r²SCAN with HSE06 band edges run on alpha-Al₂O₃ (R-3c), Ag interstitial (remark: a lower state may be missing; the guest may have taken a host atom's site; such peaks were too low in GaN) finished: emission maximum assuming radiative electron capture by a center of charge +2 = 3.97 eV
r²SCAN with HSE06 band edges run on 3C-SiC (F-43m), Na on C's site (remark: an unsure finite-size correction; such peaks were too low in GaN) finished: emission maximum assuming radiative electron capture by a center of charge +3 = 0.57 eV